Simulation summary

Task: estimate the DFT-PBEsol result for tetragonal VRu8 (space group I4/mmm).
Answer: c33 482.2 GPa, c44 220.2 GPa, ν (Hill average) 0.279, polycrystalline longitudinal sound velocity 6.792 km/s, vt (polycrystal) 3.764 km/s and Debye temperature from elastic constants 526.1 K

Q: What does DFT-PBEsol give for tetragonal CsZnBi (space group P4/nmm)?
A: The c33 is 19.58 GPa, the c44 is 5.86 GPa, the ν (Hill average) is 0.249, the polycrystalline longitudinal sound velocity is 2.086 km/s, the vt (polycrystal) is 1.207 km/s and the Debye temperature from elastic constants is 122.4 K.

Task: estimate the DFT (r2SCAN) result for Ta2Co3Cu (space group R-3m).
Answer: c33 446.6 GPa, c44 105.0 GPa, ν (Hill average) 0.288, polycrystalline longitudinal sound velocity 5.641 km/s, vt (polycrystal) 3.077 km/s and Debye temperature from elastic constants 439.4 K

Task: estimate the DFT (r2SCAN) result for hexagonal CdTe (space group P6422).
Answer: c33 75.44 GPa, c44 19.95 GPa, ν (Hill average) 0.322, polycrystalline longitudinal sound velocity 3.325 km/s, vt (polycrystal) 1.704 km/s and Debye temperature from elastic constants 180.6 K
As measured, CdTe (F-43m) has a longitudinal speed of sound of 3.08 km/s and a Debye temperature of 164 K (from elastic constants). As measured, CdTe (zincblende, F-43m) has a Poisson's ratio of 0.41 and a transverse speed of sound of 1.7 km/s (300 K).

Q: What does DFT-PBEsol give for TaRh2Al5 (space group I4/mmm)?
A: The c33 is 247.7 GPa, the c44 is 103.9 GPa, the ν (Hill average) is 0.247, the polycrystalline longitudinal sound velocity is 6.244 km/s, the vt (polycrystal) is 3.618 km/s and the Debye temperature from elastic constants is 489.2 K.

Task: estimate the HSE06+D3 result for rhombohedral LaHAt2 (space group R3m).
Answer: c33 18.14 GPa, c44 3.60 GPa and ν (Hill average) 0.243

Task: estimate the DFT (r2SCAN) result for rhombohedral Ga2Al5P4Bi3 (space group R3m).
Answer: c33 133.8 GPa, c44 30.10 GPa, ν (Hill average) 0.264, polycrystalline longitudinal sound velocity 4.746 km/s, vt (polycrystal) 2.687 km/s and Debye temperature from elastic constants 304.3 K

Q: What does DFT-PBEsol give for LiTaO3 (space group R-3c)?
A: The c33 is 283.6 GPa, the c44 is 113.1 GPa, the ν (Hill average) is 0.231, the polycrystalline longitudinal sound velocity is 6.322 km/s, the vt (polycrystal) is 3.739 km/s and the Debye temperature from elastic constants is 561.4 K.
Experimentally, LiTaO3 (R3c) has a longitudinal speed of sound of 6.19 km/s and a Debye temperature of 452 K (diffraction, tantalum-rich crystal, X-ray Debye-Waller factor). Experimentally, LiTaO3 (trigonal, R3c) has a Poisson's ratio of 0.207 (298 K, Hill average of single-crystal elastic constants) and a transverse speed of sound of 3.514 km/s (298 K, Hill average of single-crystal elastic constants).

Task: estimate the DFT (r2SCAN) result for tetragonal Sr3In2O5Se (space group P4/mmm).
Answer: c33 100.2 GPa, c44 18.03 GPa, ν (Hill average) 0.345, polycrystalline longitudinal sound velocity 4.768 km/s, vt (polycrystal) 2.320 km/s and Debye temperature from elastic constants 298.8 K

Q: What does DFT-PBEsol give for tetragonal La2In2Ge2O (space group I4/mmm)?
A: The c33 is 158.2 GPa, the c44 is 24.22 GPa, the ν (Hill average) is 0.272, the polycrystalline longitudinal sound velocity is 4.108 km/s, the vt (polycrystal) is 2.298 km/s and the Debye temperature from elastic constants is 267.6 K.

Q: What does DFT (r2SCAN) give for tetragonal Zr2Si (space group P4/nmm)?
A: The c33 is 284.5 GPa, the c44 is 76.21 GPa, the ν (Hill average) is 0.275, the polycrystalline longitudinal sound velocity is 5.934 km/s, the vt (polycrystal) is 3.305 km/s and the Debye temperature from elastic constants is 406.2 K.

Task: estimate the hybrid DFT (HSE06) result for ZrTaC2 (space group P-3m1).
Answer: c33 555.3 GPa, c44 237.8 GPa, ν (Hill average) 0.200, polycrystalline longitudinal sound velocity 7.501 km/s, vt (polycrystal) 4.593 km/s and Debye temperature from elastic constants 661.6 K

Task: estimate the DFT (r2SCAN) result for rhombohedral ScTlSe2 (space group R-3m).
Answer: c33 87.69 GPa, c44 29.27 GPa, ν (Hill average) 0.255, polycrystalline longitudinal sound velocity 3.647 km/s, vt (polycrystal) 2.091 km/s and Debye temperature from elastic constants 232.9 K

Q: What does DFT-PBEsol give for tetragonal LaBi2O4I (space group P4/mmm)?
A: The c33 is 74.89 GPa, the c44 is 25.03 GPa, the ν (Hill average) is 0.270, the polycrystalline longitudinal sound velocity is 3.758 km/s, the vt (polycrystal) is 2.110 km/s and the Debye temperature from elastic constants is 261.9 K.

Task: estimate the DFT-PBEsol result for Ca4RhAg3 (space group R-3m).
Answer: c33 86.20 GPa, c44 20.11 GPa, ν (Hill average) 0.305, polycrystalline longitudinal sound velocity 3.833 km/s, vt (polycrystal) 2.030 km/s and Debye temperature from elastic constants 238.4 K

Task: estimate the hybrid DFT (HSE06) result for hexagonal CsLuTe2 (space group P63/mmc).
Answer: c33 55.80 GPa, c44 17.81 GPa, ν (Hill average) 0.249, polycrystalline longitudinal sound velocity 2.922 km/s, vt (polycrystal) 1.688 km/s and Debye temperature from elastic constants 165.4 K